Calculated properties

Task: estimate the r2SCAN result for Rh4ZrLa2As3 (P-4m2).
Answer: principal EFG component Vzz at the La site 3.42 ×10²¹ V/m², η of the EFG at La 0.60, absolute value of the nuclear quadrupole coupling constant of lanthanum 17.0 MHz, highest zero-field quadrupole resonance frequency of the La nuclei 3.51 MHz, principal EFG component Vzz at the Zr site 5.82 ×10²¹ V/m² and η of the EFG at Zr 0.00

Task: estimate the r2SCAN result for SnHfCu2 (P6_3/mmc).
Answer: small-sphere absorption in water over the 400–700 nm range 9.6 μm²/μm³ and small-sphere absorption in water over the 700–1350 nm range 3.7 μm²/μm³

Task: estimate the r2SCAN result for RhFe3 (P4/mmm).
Answer: lightness in the CIE L*a*b* color space 81, CIELAB a* 0.00, b* value 5 and C* (CIELAB color) 5

Task: estimate the r2SCAN+rVV10 result for ZrCsPS5 (P-1).
Answer: electron effective mass m* 2.00 m₀